First-principles data

[rev-vdW-DF2//r²SCAN+rVV10] clean Si(001) 2×1, reaction SiH2(g) → SiH2* (addition to dangling bonds; the Si atom bridges the two sites) at neighbouring atoms of two dimers in one row (bare Si and bare Si), 2.36 nm² surface cell (remark: not checked against measurements; a structure isn't fully relaxed; one of the step's bonds has already formed): binding energy before reaction (negative if bound) = -3.29 eV
[r²SCAN] TiSi2 (Fddd), C54 structure, axes b < a < c, in shear on (011) along [0-11], other stresses relaxed: Si–Si distance for the most elongated Si–Si neighbor pair under 0% shear strain = 2.519 Å, Si–Si distance for the most elongated Si–Si neighbor pair under 1.4% shear strain = 2.529 Å, Si–Si distance for the most elongated Si–Si neighbor pair under 3.5% shear strain = 2.545 Å, Si–Si distance for the most elongated Si–Si neighbor pair under 7% shear strain = 2.578 Å, Si–Si distance for the most elongated Si–Si neighbor pair under 10.5% shear strain = 2.617 Å, Si–Si distance for the most elongated Si–Si neighbor pair under 14% shear strain = 2.662 Å
[r²SCAN+rVV10] amorphous SiO2 surface with an OH density of 4.1 nm⁻², 1,2-ethanedithiol adsorbed, 1.45 nm² supercell (remark: one patch of a glass that a learned potential made; the slab has a lower form): shortest distance from the molecule's S to the surface's H = 2.38 Å, net Bader charge on the adsorbed molecule = 0.07 e
[HSE06 (partly with r²SCAN force constants) + T-matrix and Boltzmann transport] zinc-blende GaP (F-43m), Cl on P's site, charge +2, no free-carrier scattering (remark: the same calculation in r2SCAN missed its lab check on dopants that give free carriers; the defect's scattering is probably a little low): lattice thermal conductivity at 300 K for a defect concentration of 1 × 10¹⁷ cm⁻³ = 112 W m-1 K-1, 300 K lattice thermal conductivity at a defect density of 1E18 cm-3 = 103 W m-1 K-1, phononic thermal conductivity at 300 K with 1 × 10¹⁹ defects per cubic centimetre = 73.3 W m-1 K-1, κ_ph (T = 300 K, N_def = 1 × 10²⁰ cm⁻³) = 36.9 W m-1 K-1, phononic thermal conductivity at 300 K with 1 × 10²¹ defects per cubic centimetre = 15.5 W m-1 K-1
[r²SCAN+rVV10] Sn single atom + 21.8° 5/7 tilt GB (N-N bonds) in free-standing h-BN monolayer, as adsorbed, bottom-side approach: net Bader charge of Sn = 1.23 e, m_Hirshfeld(Sn) = 0.00 Bohr magnetons, net spin magnetization = 0 Bohr magnetons, nearest-neighbor Sn–N distance = 2.06 Å
[RPBE on rescaled r²SCAN geometries] Mo (Im-3m), free-standing 1.1 nm thick (100) film, 7 atomic layers, with 10.1 F atoms/nm² adsorbed in an ordered layer on the top face, 300 K, current along [001] (remark: not checked against measurements; for the clean film: functionals differ widely on its moments): ballistic conductance relative to the clean film along the same crystal direction = 0.886
[scalar-relativistic Hartree-Fock] an isolated pair of neutral H and Si atoms, lowest electronic state found, relative to the separate atoms (remark: not checked against measurements): potential energy of interaction with the atoms 0.25 Å apart = 234.2 eV, potential energy of interaction with the atoms 0.3 Å apart = 164.0 eV, potential energy of interaction with the atoms 0.35 Å apart = 121.1 eV, potential energy of interaction with the atoms 0.4 Å apart = 92.86 eV, potential energy of interaction with the atoms 0.45 Å apart = 72.78 eV, potential energy of interaction with the atoms 0.5 Å apart = 57.58 eV
[LAK on r²SCAN geometries] InGaZnO4 in the R3m structure with 25% Hf occupancy of the Zn positions (dopant density 3.1×10²¹ cm⁻³), layered Ga/Zn ordering, periodically repeated neutral impurities, r2SCAN lattice of the pure host crystal, spin-orbit coupling not included (remark: not checked against measurements): Fermi energy above the conduction band edge for jellium doping of the pure host to the same electron density = 2.691 eV
[r²SCAN] amorphous In-Ga-Zn oxide (In:Ga:Zn = 4:2:3), O atom (bonded to 2 In and 1 Ga; 3.91 Å from the defect) at interstitial H (charge -1; as H on metal; nearest metals In at 1.9 Å, In at 2.1 Å, In at 3.0 Å, Zn at 3.3 Å and Ga at 3.6 Å) (remark: not checked against measurements; a learned potential made the glass; usually not the lowest form at this charge; without the cell's charged background, about 0.2 eV higher per unit of positive charge; with the core hole its sign may differ): initial-state ΔBE(O 1s) vs. the O mean in the defect-free film = -0.49 eV, O 1s binding energy shift in the initial-state approximation, relative to the same atom without the defect = -0.10 eV
[harmonic transition-state theory on r²SCAN+rVV10//rev-vdW-DF2] dissociation of adsorbed SiFN(CH3)2 into adsorbed N(CH3)2 and SiF on the Si-terminated (112) surface of tetragonal WSi2 (remark: the same calculation in rev-vdW-DF2 missed its lab check on barriers; the surface itself rearranges): log10 k_fwd (s⁻¹) at 200 °C = 12.1, log10 k_fwd (s⁻¹) at 300 °C = 12.3, log10 k_fwd (s⁻¹) at 400 °C = 12.5, log10 k_b (s⁻¹ per site, unit coverages) at 300 °C = 10.6
[r²SCAN+rVV10] GaN (wurtzite), Lu content 8.33% of cation sites, (0001) film, 0% epitaxial strain, one Ga44Lu4N48 SQS supercell (remark: not checked against measurements): clamped static relative permittivity perpendicular to the c axis = 9.82, static relative permittivity ε_r along c at constant strain = 11.11
[r²SCAN+rVV10//rev-vdW-DF2] reaction RhCp(CO)2* → Rh(cyclo[CCHCHCHCH])(CO)2* + H* on Rh(211) (remark: this method puts whole depositions too far uphill; a bond is so stretched that an adsorbate may be little more than its pieces; the slab's lower magnetic state isn't used): energy change of the surface reaction, each species adsorbed on its own = 0.08 eV
[HSE] SiO2 on Si(111), O atom (bonded to 2 Si at 1.60 to 1.67 Å with an angle of 151°; 4.0 Å from the defect's centre; 0.9 Å into the amorphous SiO2 from the interface) at interstitial H (charge -1; 3.0 Å into the Si from the interface) in a stack (remark: one small model of the interface): IAO partial charge on O in the ground state = -0.92 e
[HISS] aluminum substituting for gallium near the interface of amorphous SiO2 on amorphous InGaZnO4, model 2, 4.1 Å into the a-InGaZnO4 from interface 1 (remark: one site in one model; shallow levels aren't counted): lowest-formation-energy charge state across the whole amorphous InGaZnO4 band gap = 0.00 e
[HSE] B-tantalum pentoxide (C2/c), molybdenum at the tantalum position (Mo(Ta)) (remark: less sure for a partly filled d or f shell; a charge may not be stable; the host's gap is unsure): (0/1−) defect level above the top of the valence band = 3.43 eV, (0/1−) defect level below the bottom of the conduction band = 1.33 eV, (1−/2−) defect level above the top of the valence band = 3.65 eV, (1−/2−) defect level below the bottom of the conduction band = 1.11 eV
[scalar-relativistic r²SCAN] neutral Cd atom interacting with a neutral Lu atom in vacuum, lowest-lying state found, unrestricted orbitals: total spin squared ⟨S²⟩ at an interatomic distance of 1.5 Å = 3.75, total spin squared ⟨S²⟩ at an interatomic distance of 1.6 Å = 3.75, total spin squared ⟨S²⟩ at an interatomic distance of 1.8 Å = 3.76, total spin squared ⟨S²⟩ at an interatomic distance of 2 Å = 3.76, total spin squared ⟨S²⟩ at an interatomic distance of 2.2 Å = 1.00, total spin squared ⟨S²⟩ at an interatomic distance of 2.4 Å = 0.97
[rev-vdW-DF2] N2H4 adsorbed on the Ru(0001)(2×2)-O surface with O in hcp hollows at 1/4 ML, 0.99 intact molecules per nm² (remark: not checked against measurements): E_ads (negative for stable adsorption) = -1.67 eV
[optB88-vdW//rev-vdW-DF2] reaction AlCpI* → AlI* + (Cp)* on Al-terminated Al3Ta(110) (remark: the same calculation in rev-vdW-DF2 missed its lab check): E_a from the adsorbed reactant = 0.64 eV
[detailed balance with unit sticking on r²SCAN+rVV10//rev-vdW-DF2] adsorbed H2O on Al/Ni-terminated NiAl(110) (remark: the same calculation in rev-vdW-DF2 missed its lab check on binding energies): log10(k_des/s⁻¹) at 200 °C = 8.9, log10(k_des/s⁻¹) at 300 °C = 9.9, log10(k_des/s⁻¹) at 400 °C = 10.6
[LAK on r²SCAN geometries] a-InGaZnO (In:Ga:Zn = 3:2:1), O atom (bonded to 2 In and 1 Ga at 1.85 to 2.21 Å), defect-free, melt-quenched sample 2 (remark: such values missed their lab check; a learned potential made the glass): nuclear quadrupole coupling constant C_Q of ¹⁷O = 3.88 MHz
[r²SCAN+rVV10] substitutional defect (NO)_Te in an unsupported 2H-MoTe2 monolayer (remark: not checked against measurements): formation energy when neutral (from N2 gas, O2 gas and solid Te) = 0.12 eV
[HSE] monoclinic HfO2 (P21/c), Ti on Hf's site next to interstitial H, in its lowest form at each charge (remark: the supercell may bias an open shell's anisotropy; not checked against measurements): change in defect formation energy at -1.5% volumetric strain under hydrostatic deformation, charge state 0 = -43 meV, change in defect formation energy at +1.5% volumetric strain under hydrostatic deformation, charge state 0 = 36 meV, formation enthalpy change of the defect in charge state 0 with -2% equibiaxial strain in the (001) plane = 7 meV, formation enthalpy change of the defect in charge state 0 with +2% equibiaxial strain in the (001) plane = -21 meV, change in defect formation energy at -1% strain under uniaxial stress along [100], charge state 0 = 10 meV, change in defect formation energy at +1% strain under uniaxial stress along [100], charge state 0 = -14 meV
[CCSD(T)//ωB97X-D3(BJ)] EI fragmentation pathway BeBr + e⁻ → Be⁺ + Br + 2e⁻ (gas phase) (remark: not checked against measurements): thermodynamic threshold (T = 0 K) = 12.36 eV
[PBEsol + Boltzmann transport with a constant mean free path] LiPd2Sn (Fm-3m), geometry optimized at the r²SCAN level (remark: not checked against measurements; the lattice has imaginary phonons at 295 K in one or more functionals): [ρ(B) − ρ(0)]/ρ(0) (orbital, B ⊥ J, mean of three axes, Bλ = 100 T nm) = 0.77 %, [ρ(B) − ρ(0)]/ρ(0) (orbital, B ⊥ J, mean of three axes, Bλ = 1000 T nm) = 21 %, orbital Δρ_∥/ρ_0 averaged over three axes at Bℓ = 100 T·nm = 0.13 %, orbital Δρ_∥/ρ_0 averaged over three axes at Bℓ = 1000 T·nm = 4.3 %
[ωB97M-V/SMD//B3LYP-D4] aqueous cleavage of the Si-O bond of Si(OH)-O at a corner of the prism Si6O9, on the edge between its two triangles, whose other corners bear H (a cluster model of SiO2) by HF2⁻, explicit solvation by 3 further H2O, 1 mol dm⁻³ etchant, by an associative mechanism (remark: this method missed its lab check): G_rel of the reactant complex (RC) at 25 °C, with the infinitely separated reactants set to zero = 14.9 kJ mol⁻¹, G(TS1) − G(separated reactants) for Si–F formation at 25 °C = 37.5 kJ mol⁻¹, Gibbs energy change from the separated reactants to the first intermediate (adduct) at 25 °C = 19.0 kJ mol⁻¹, ΔG‡ of TS2 (Si–F bond making with H transfer, 25 °C) measured from the separated reactants = 52.6 kJ mol⁻¹, Gibbs free energy change from the separated reactants to the second intermediate, an adduct, at 25 °C = 46.5 kJ mol⁻¹, Gibbs free energy of the product complex relative to the separated reactants at 25 °C = 7.7 kJ mol⁻¹
[transition-state theory on rev-vdW-DF2//r²SCAN+rVV10] otherwise hydrogen-terminated GaN(0001) surface with one substitutional indium atom on the nearest same-sublattice top-layer site not bonded to the reaction site, reaction NH3(g) + CH3* → NH2* + CH4(g) (exchange with a surface group; the molecule's H atom bonds to the surface group's C atom, and the rest of the molecule stays on the surface) at a surface Ga atom, H on 3 of every 4 surface atoms, including a neighbouring Ga, 1.05 nm² slab cell (remark: not checked against measurements): common logarithm of the barrier-crossing frequency per free site, in s⁻¹, from the gas at 1 Torr and 700 °C = 3.1, common logarithm of the barrier-crossing frequency per free site, in s⁻¹, from the gas at 1 Torr and 900 °C = 2.9, common logarithm of the barrier-crossing frequency per free site, in s⁻¹, from the gas at 1 Torr and 1100 °C = 2.8, log k (base 10, s⁻¹) referenced to the adsorbed state, T = 700 °C = 5.9, log k (base 10, s⁻¹) referenced to the adsorbed state, T = 900 °C = 7.1, log k (base 10, s⁻¹) referenced to the adsorbed state, T = 1100 °C = 8.0
[ωB97M-V//PBE0-D3(BJ)] gas-phase reaction Fe(triaz)3 → Fe(triaz)2 + triaz, triaz: 1,3-diisopropyltriazenido (remark: not checked against measurements; the functionals disagree widely; a ground state's spin is unsure): bond dissociation energy at 298 K (as an enthalpy) = 190.2 kJ mol⁻¹, reaction Gibbs free energy at 298 K and 1 bar = 98 kJ mol⁻¹, reaction Gibbs free energy at 500 K and 1 bar = 36 kJ mol⁻¹, reaction Gibbs free energy at 700 K and 1 bar = -24 kJ mol⁻¹
[r²SCAN with HSE06 band edges] hexagonal molybdenum disilicide, titanium at an interstitial site (Ti(i)) (remark: an unsure finite-size correction; a lower state may be missing; less sure for a partly filled d or f shell; a charge may not be stable; this method missed its lab check): (2+/0) defect level above the top of the valence band = 0.21 eV, (2+/0) defect level below the bottom of the conduction band = 0.33 eV
[PBE0-D3(BJ)] gas-phase reaction ZnHEt → ZnH + Et: Zn-L bond length in the reactant (L = leaving ligand, bound through C) = 1.939 Å, overall Wiberg-Mayer bond order between the leaving ligand and the rest of the complex = 0.51, relaxed force constant of the breaking bond = 220 N/m, sum of Bader atomic charges over the leaving ligand in the reactant = -0.39 e, electronic dissociation energy to unrelaxed fragments = 322 kJ mol⁻¹
[ωB97M(2)//PBE0-D3(BJ)] gas-phase reaction RhH(CO)4 → Rh(CO)4 + H (remark: not checked against measurements): enthalpy of reaction at 298 K = 295.2 kJ mol⁻¹
[r²SCAN+rVV10] BPSG with an atomic ratio B:P:Si = 3:2:14 (modeled as Si28B6P4O75), one Xe atom, TS geometry, bottleneck site of one supercell, within a ring formed by 5 Si, 2 P and 7 O atoms, centred 0.87 Å from the closest atom of the undistorted network, shortest contact Xe···O = 2.87 Å (remark: the glass is a bond-switching model; bonds of the glass change; counted from a lower form of the glass): maximum guest harmonic frequency in the frozen-host approximation = 150 1/cm, harmonic vibrational frequency of the guest's 2nd highest mode with the glass atoms frozen = 130 1/cm
[r²SCAN] SiC (P63mc), stacking fault (1,2) on (0001), 4H polytype, Zhdanov numbers counted towards the Si face, repeated every 48 Å (remark: not checked against measurements; a shift away from the gap comes only from the repetition): theoretical band gap reduction = -0.023 eV, valence-band offset relative to the perfect crystal (positive when the edge is higher) = 0.008 eV, conduction-band-edge shift with respect to the defect-free crystal, ΔE_CBM = 0.031 eV